DFT results

SiO2 on Si0.75Ge0.25(001) strained to Si, Si dangling bond (backed by two Si and one Ge, a centre of the Pb family) near the interface, 0.9 Å into the Si0.75Ge0.25 from interface 1, total charge 0, reaction: Si-H + H2S → Si-SH + H2 / r2SCAN + harmonic transition-state theory (remark: one path at one site in one model; the reactants have a lower arrangement; only H's modes are counted; no tunnelling; not checked against measurements) / ratio of forward rate constants for H and D, k_f(H)/k_f(D), at 125 °C: 3.0 / ratio of forward rate constants for H and D, k_f(H)/k_f(D), at 400 °C: 2.1
regular N site near the Si3N4/Si(001) interface, 0.1 Å into the Si from interface 1, total charge +1, reaction: H in a bond of the channel → H on the interface's N / r2SCAN + harmonic transition-state theory (remark: one path at one site in one model; only H's modes are counted; no tunnelling; not checked against measurements) / ratio of forward rate constants for H and D, k_f(H)/k_f(D), at 125 °C: 2.2 / ratio of forward rate constants for H and D, k_f(H)/k_f(D), at 400 °C: 1.7